Simulation summary

compound, space group, theory, VRH Poisson's ratio, longitudinal sound speed in the polycrystalline material [km s⁻¹], isotropic aggregate VS [km s⁻¹], Debye temperature from elastic constants [K]
Sr2AuAs, Fm-3m, PBEsol, 0.245, 3.544, 2.060, 228.1
Tl2SBr6, Fm-3m, LDA, 0.315, 2.681, 1.394, 155.5